First-principles data

[r2SCAN] TlIn(SeO4)2 in C2/m: Tl 6s electron count per atom (filled states) = 1.9, occupied Tl 6s band center relative to the valence band maximum = -1.53 eV, Tl 6p electron count per atom (filled states) = 0.4, occupied Tl 6p band center relative to the valence band maximum = -2.48 eV, In 5s electron count per atom (filled states) = 0.5, occupied In 5s band center relative to the valence band maximum = -6.10 eV
[r2SCAN+rVV10 shifted to the HSE06 gap] Rb2AgAlSb2 in Ibam, orthorhombic: refractive index n (λ → ∞) = 3.00, high-frequency dielectric constant = 9.00, real part of the complex refractive index at 589 nm = 3.66, long-wavelength birefringence = 0.386, birefringence (λ = 589 nm) = 0.597, direct absorption onset at α = 1 μm⁻¹ = 1.62 eV